| formula | symmetry | case | theory | remark | result |
|---|---|---|---|---|---|
| hydrogenated a-Si containing 10 atomic percent hydrogen (represented by H12Si108) | - | one CO molecule, min.-energy site, 1 cell, d(center–nearest atom) = 2.63 Å in pristine glass, min. contact d(O···H) = 2.65 Å | rev-vdW-DF2 on r2SCAN+rVV10 geometries | not checked against measurements; a learned potential made the glass; for the intact gas, which may also react with the glass | insertion energy (from the gas phase, negative when bound) -0.35 eV |
| Ta2N | P-31m, no. 162 | oxygen trapped by the tantalum vacancy, O uptake from H2O with H2 evolution, at a site bordered by 5 Ta and 2 N, counting the cost of creating the vacancy by moving one Ta to its elemental phase | RPBE on rescaled r2SCAN geometries | not checked against measurements | dissolution energy neglecting zero-point vibrations 1.98 eV; solution energy with zero-point vibrational energy (ZPVE) evaluated at the r2SCAN level 1.77 eV |
| RuAl | Pm-3m | O trapped at a vacancy of Ru, O next to 2 Al and 3 Ru, including the vacancy's formation, O taken from H2O with release of H2, removed Ru referred to the pure element | RPBE on rescaled r2SCAN geometries | not checked against measurements | dissolution energy neglecting zero-point vibrations 2.73 eV; solution energy with zero-point vibrational energy (ZPVE) evaluated at the r2SCAN level 2.52 eV |
| interstitial Au in a-Si:H with 10 at.% H | - | for q = 0, averaged over cells with only the lowest-energy site of each counted | DD-PBE0 on r2SCAN geometries | not checked against measurements; a learned potential made the glass; charge or spin leaves the guest in some cells; the glass settled further in some cells | E_sol vs. isolated Au atom -3.03 eV |
| amorphous Si36N22C28H54 (SiCN:H, [H] = 39 at.%) | - | one N2 molecule, min.-energy site, 1 cell, d(center–nearest atom) = 2.75 Å in pristine glass, min. contact d(N···H) = 2.65 Å | r2SCAN+rVV10 | not checked against measurements; the glass is a bond-switching model | insertion energy (from the gas phase, negative when bound) -0.26 eV; ZPE term in the dissolution energy 0.03 eV |
| Si36O75H6 model of amorphous SiO2 with a 1:6 OH-to-Si ratio | - | one triplet O2 molecule, min.-energy site, 1 cell, d(center–nearest atom) = 2.93 Å in pristine glass, min. contact d(O···H) = 2.77 Å | PBE0-D3(BJ) on r2SCAN+rVV10 geometries | not checked against measurements; the glass is a bond-switching model; the search can miss sites where the gas takes an electron or reacts | insertion energy (from the gas phase, negative when bound) -0.14 eV |
| Rh atom dissolved interstitially in amorphous Ta50Si20N30 | - | relaxation started from the biggest holes in the network, averaged over sites | r²SCAN | not checked against measurements; a learned potential made the glass; the glass settled further at some sites | incorporation energy with respect to bulk Rh -0.78 eV |
| AlSc | Pm-3m, no. 221 | O_i, most stable position, O coordination: 2 Al + 4 Sc, O source: O2(g) | RPBE on rescaled r2SCAN geometries | not checked against measurements | dissolution energy neglecting zero-point vibrations -4.09 eV; solution energy with zero-point vibrational energy (ZPVE) evaluated at the r2SCAN level -4.07 eV |
| an extra Ru atom in hydrogenated amorphous silicon carbonitride (SiCN:H) with 39% H | - | charge +1, Fermi level at mid-gap, mean over cells' lowest sites | HSE06 on r2SCAN geometries | not checked against measurements; the glass is a bond-switching model; the glass settled further in some cells | E_sol vs. isolated Ru atom -2.66 eV |
| densified glassy SiO2 | - | one H2 molecule, min.-energy site, 1 cell, d(center–nearest atom) = 2.99 Å in pristine glass, min. contact d(H···O) = 2.69 Å | r2SCAN on r2SCAN+rVV10 geometries | not checked against measurements; the glass is a bond-switching model | insertion energy (from the gas phase, negative when bound) -0.05 eV |
| TiN | Fm-3m, no. 225 | oxygen trapped by the nitrogen vacancy, O coordination: 6 Ti, incl. E_f(V_N) vs. elemental N, O source: H2O, H2 released | r2SCAN+rVV10 on rescaled r2SCAN geometries | not checked against measurements | dissolution energy neglecting zero-point vibrations 0.91 eV; solution energy with zero-point vibrational energy (ZPVE) evaluated at the r2SCAN level 0.68 eV |
| Cu atom dissolved interstitially in amorphous Si2N2O | - | charge q = -1, E_F − E_VBM = E_g/2, mean of the per-cell minimum-energy sites | r2SCAN+rVV10 on r2SCAN geometries | not checked against measurements; a learned potential made the glass; the guest binds to a flaw of the glass in some cells | incorporation energy with respect to bulk Cu 1.76 eV; E_sol vs. isolated Cu atom -2.38 eV |
| NiAl | Pm-3m | Zn on Ni's site, rich limits set by the pure elements or spontaneous vacancies, ignoring other compounds | r²SCAN | not checked against measurements | solution energy of Zn under Ni-rich conditions, relative to bulk Zn 1.41 eV; solution energy of Zn under Al-rich conditions, relative to bulk Zn 0.35 eV |
| NiSi | Pnma | Ag on Si's site | optB86b-vdW on r2SCAN geometries | not checked against measurements | heat of solution of silver (references: bulk Ag and bulk Si) 1.68 eV |
| extra Co atom in hydrogenated amorphous silicon carbide (SiC:H) with 42% H | - | charge q = +1, E_F − E_VBM = E_g/2, mean of the per-cell minimum-energy sites | DD-PBE0 on r2SCAN geometries | not checked against measurements; the glass is a bond-switching model; this method may prefer other sites | E_sol vs. isolated Co atom -1.41 eV |
| AlTiN2 | I4_1/amd, no. 141 | Mo_Al, chemically ordered alloy | RPBE on r2SCAN geometries | not checked against measurements | heat of solution of molybdenum (references: bulk Mo and bulk Al) 0.97 eV |